Simulation summary

| Crystal | Space group | System | Theory | Remark | Result | measured |
|---|---|---|---|---|---|---|
| AgTiAl2 | P-6m2 | - | EAM (force field) | doubtful: it relaxed to a cell whose proportions differ from the given one's by over 8% | wavenumber of the lowest-lying optical phonon at the Brillouin zone centre (negative if imaginary) 45.52 cm-1 | - |
| SnPb2S3 | I4/mmm | +1.5% uniaxial strain along [001] | SCAN | - | strain energy 2.369 meV atom⁻¹; uniaxial stress (tension positive) 1.952 GPa | - |
| W4Se7Te | Cm | +1.2% biaxial strain in the (100) plane | DFT-LDA | - | calculated minimum direct band gap 1.125 eV | - |
| Sb2SeTe2 | R3m | -0.5% uniaxial strain along [1-100] | PBE+D3(BJ) | - | cell length a 4.180 angstrom; unit-cell parameter c 29.16 angstrom; crystallographic density Dx 6.500 g/cm³; mean NN distance 2.949 angstrom; shortest Te–neighbor distance in the first coordination shell 2.981 angstrom; maximum first-shell Te–neighbour separation r_max 3.170 angstrom | - |
| ordered Sc0.5Al0.5N | R-3m | - | GGA-PBE | - | shear modulus (VRH average) 147.8 GPa; Young's modulus (Voigt–Reuss–Hill average) 362.1 GPa; elastic stiffness constant C11 450.4 GPa; elastic stiffness constant C12 121.7 GPa; elastic stiffness constant C13 84.30 GPa | - |
| Zn2HfPbO6 | R3 | - | rSCAN | doubtful: it includes the strain energy of another functional's geometry | formation enthalpy -2.1 eV atom⁻¹ | - |
| La3RuAl2O9 | P4/mmm | - | MACE-MPA-0 (machine-learned potential) | - | K0 204 GPa | - |
| wurtzite CdTe | P63mc | - | PBE+D3(BJ) | - | elastic stiffness constant C33 69.25 GPa; elastic stiffness constant C44 10.46 GPa; polycrystalline Poisson's ratio ν (Hill average) 0.359; vL (polycrystal) 3.135 km s⁻¹; shear sound speed (polycrystalline) 1.469 km s⁻¹; Debye temperature from elastic wave velocities 151.5 K | CdTe (F-43m): Debye temperature 158 K; CdTe (zincblende, F-43m): Poisson's ratio 0.41, longitudinal speed of sound 3.35 km/s, transverse speed of sound 1.7 km/s (300 K) |